Calculated properties

PBEsol run on HfSnO4(010) [P2_1/m, monoclinic], 6.9 Å thick film finished: surface energy = 1.2 J/m²
PW91 run on Cu2NiSn(100) [Pmmn, orthorhombic], 8.6 Å thick film (remark: doubtful: it includes the strain energy of another functional's geometry) finished: surface energy = 1.1 J/m²
PBEsol run on hcp Co(0001) [P6_3/mmc, hexagonal], 5.9 Å thick film finished: surface energy = 2.6 J/m²; vs measured: Co (β (HCP), P63/mmc): mean surface energy 2.1 J/m²
PBEsol run on AlAs(110), 8.1 Å thick film (remark: doubtful: it includes the strain energy of another functional's geometry) finished: surface energy = 0.8 J/m²
MACE-MPA-0 (machine-learned potential) run on In3NAs2(11-20) [P3m1, trigonal], 8.0 Å thick film finished: surface energy = 0.3 J/m²
PBE run on Pb4SnS5(100) [I4/mmm, tetragonal], 4.2 Å thick film finished: surface energy = 0.2 J/m²
PBE run on TiWC [P3m1], (11-20) surface, 4.5 Å film (remark: doubtful: it includes the strain energy of another functional's geometry) finished: surface energy = 3.2 J/m²
PBE run on Sc2InN3(10-10) [P-3m1, trigonal], 8.5 Å thick film finished: surface energy = 2.6 J/m²
MACE-MPA-0 (machine-learned potential) run on RhCo [R-3m], (10-10) surface, 4.5 Å film finished: surface energy = 2.1 J/m²
PBE run on AlN(10-10), 10.8 Å thick film finished: surface energy = 2.1 J/m²
RPBE run on Sr2ZrTiO6(100) [I4/m, tetragonal], 11.2 Å thick film (remark: doubtful: it includes the strain energy of another functional's geometry) finished: surface energy = 0.8 J/m²
PBEsol run on AuCuSn2(10-10) [P-3m1, trigonal], 11.0 Å thick film finished: surface energy = 0.8 J/m²
PBE run on CuInSSe(010) [Cc, monoclinic], 8.1 Å thick film finished: surface energy = 0.3 J/m²
PET-MAD-S 1.6 (machine-learned potential) run on Hg2SeTe(11-20) [R3m, rhombohedral], 6.7 Å thick film finished: surface energy = 0.2 J/m²
PBEsol run on hcp Ru [P63/mmc], (0001) surface, 8.6 Å film finished: surface energy = 3.1 J/m²
PBEsol run on GeSi2C2Sn(11-20) [P3m1, trigonal], 3.5 Å thick film finished: surface energy = 0.8 J/m²